DFT (r2SCAN) run on InZrCu2 (No. 194) finished: real part of the dielectric constant at a wavelength of 633 nm = 8.8, ε2 at 633 nm = 29
DFT (r2SCAN) run on ordered Pd3In0.5Ga0.5 (No. 123) finished: real part of the dielectric constant at a wavelength of 633 nm = -9.0, ε2 at 633 nm = 35
DFT (r2SCAN) run on PdMgBa (No. 62) finished: real part of the dielectric constant at a wavelength of 633 nm = -5.4, ε2 at 633 nm = 10
DFT (r2SCAN) run on GaPt4MgSc2 (No. 166) finished: real part of the dielectric constant at a wavelength of 633 nm = -9.2, ε2 at 633 nm = 5.0
DFT (r2SCAN) run on GaZnCa2 (No. 225) finished: real part of the dielectric constant at a wavelength of 633 nm = -6.7, ε2 at 633 nm = 13
DFT (r2SCAN) run on Al3IrCa3Ge2 (No. 189) finished: real part of the dielectric constant at a wavelength of 633 nm = 6.0, ε2 at 633 nm = 16
DFT (r2SCAN) run on SnAg3Y2Se6 (No. 12) finished: real part of the dielectric constant at a wavelength of 633 nm = 9.8, ε2 at 633 nm = 2.9
DFT (r2SCAN) run on BaNiIrCu (R3m) finished: real part of the dielectric constant at a wavelength of 633 nm = 4.4, ε2 at 633 nm = 22
DFT (r2SCAN) run on Al8V (No. 139) finished: real part of the dielectric constant at a wavelength of 633 nm = -21, ε2 at 633 nm = 43
DFT (r2SCAN) run on Ta4LaGe2 (No. 65) finished: real part of the dielectric constant at a wavelength of 633 nm = 2.3, ε2 at 633 nm = 19
DFT (r2SCAN) run on GaZn2Ir2NiZr3 (No. 38) finished: real part of the dielectric constant at a wavelength of 633 nm = 6.0, ε2 at 633 nm = 23
DFT (r2SCAN) run on AlPdRuSc (No. 216) finished: real part of the dielectric constant at a wavelength of 633 nm = 0.38, ε2 at 633 nm = 14
DFT (r2SCAN) run on Al3LaSi2 (No. 191) finished: real part of the dielectric constant at a wavelength of 633 nm = -6.8, ε2 at 633 nm = 28
DFT (r2SCAN) run on InNi4Y (No. 216) finished: real part of the dielectric constant at a wavelength of 633 nm = -5.6, ε2 at 633 nm = 12
r²SCAN+rVV10 run on Bi2Sn6Sr (No. 12) finished: real part of the dielectric constant at a wavelength of 633 nm = -11, ε2 at 633 nm = 31
DFT (r2SCAN) run on V6WRh (Cmmm) finished: real part of the dielectric constant at a wavelength of 633 nm = -3.9, ε2 at 633 nm = 28
DFT (r2SCAN) run on SnCuNiSc (No. 216) finished: real part of the dielectric constant at a wavelength of 633 nm = 1.8, ε2 at 633 nm = 25
DFT (r2SCAN) run on Zr2AgSn (P4/mmm) finished: real part of the dielectric constant at a wavelength of 633 nm = 0.76, ε2 at 633 nm = 12
r²SCAN+rVV10 run on Hf2SbTe2 (R-3m) finished: real part of the dielectric constant at a wavelength of 633 nm = 8.3, ε2 at 633 nm = 6.6
DFT (r2SCAN) run on Cr3Ta3C (No. 227) finished: real part of the dielectric constant at a wavelength of 633 nm = 5.1, ε2 at 633 nm = 36
DFT (r2SCAN) run on Ti6CN (No. 12) finished: real part of the dielectric constant at a wavelength of 633 nm = 1.4, ε2 at 633 nm = 19
DFT (r2SCAN) run on ZnPtLa2 (No. 11) finished: real part of the dielectric constant at a wavelength of 633 nm = -8.0, ε2 at 633 nm = 11
DFT (r2SCAN) run on InZnCu6 (No. 25) finished: real part of the dielectric constant at a wavelength of 633 nm = -18, ε2 at 633 nm = 5.3
DFT (r2SCAN) run on CuPt4Mo (No. 12) finished: real part of the dielectric constant at a wavelength of 633 nm = -9.6, ε2 at 633 nm = 38